Within HISS + transition-state theory with a kT/h prefactor, Si DB with Si_2O backbonding near the interface of HfO2/SiO2/Si(001) (0.6 Å into the Si from interface 1, the upper (001) face of Si against SiO2, total charge 0, reaction: Si• + H2O → Si-OH + H) (remark: one path at one site in one model; the molecule starts bonded to another atom; the released atom ends up bonded, not free; an end point may not be fully relaxed; not checked against measurements) is found to have a lg(kf/s⁻¹), ZPE-corrected, at 125 °C of -13.6 and a lg(kf/s⁻¹), ZPE-corrected, at 400 °C of -2.5. Within HISS + transition-state theory with a kT/h prefactor, a (Si2Ga)≡N• dangling bond near the Si3N4/polar GaN interfaces (1.4 Å into the amorphous Si3N4 from interface 1, the Ga face, (0001), of GaN against Si3N4, total charge 0, reaction: N• + H2 → N-H + H) (remark: one path at one site in one model; the dangling bond's spin starts on another atom; not checked against measurements) is found to have a lg(kf/s⁻¹), ZPE-corrected, at 125 °C of 5.1, a lg(kf/s⁻¹), ZPE-corrected, at 400 °C of 8.6, a log10 of the backward rate constant in s⁻¹, including ZPE correction, at 125 °C of 5.1 and a log10 of the backward rate constant in s⁻¹, including ZPE correction, at 400 °C of 8.5. Within HISS + transition-state theory with a kT/h prefactor, normal Zn-O bond near the interface of a-HfO2 on a-InGaZnO4 (0.4 Å into the amorphous HfO2 from interface 1, total charge 0, reaction: among the atoms of Zn-O + HF, a step that breaks Ga-O, Ga-O, Zn-O, Zn-O, O-H, Hf-O and Hf-O and forms Zn-O, O-H and Hf-O) (remark: one path at one site in one model; a more direct path may be much lower; more than one step, with one saddle converged; not checked against measurements) is found to have a lg(kf/s⁻¹), ZPE-corrected, at 125 °C of -13.7, a lg(kf/s⁻¹), ZPE-corrected, at 400 °C of -2.6, a log10 of the backward rate constant in s⁻¹, including ZPE correction, at 125 °C of -18.4 and a log10 of the backward rate constant in s⁻¹, including ZPE correction, at 400 °C of -5.4. Within HISS + transition-state theory with a kT/h prefactor, a C dangling bond back-bonded to three Si atoms near the interface of SiO2 on the polar faces of 4H-SiC (model 3) (0.8 Å into the 4H-SiC from interface 2, the C face, (000-1), of 4H-SiC against SiO2, total charge 0, reaction: C-H → bare C + H in a nearby bond) (remark: one path at one site in one model; the bonds that change differ from those named; the same calculation in HSE06 missed its lab check) is found to have a lg(kf/s⁻¹), ZPE-corrected, at 125 °C of -35.2, a lg(kf/s⁻¹), ZPE-corrected, at 400 °C of -15.3, a log10 of the backward rate constant in s⁻¹, including ZPE correction, at 125 °C of 8.6 and a log10 of the backward rate constant in s⁻¹, including ZPE correction, at 400 °C of 10.6.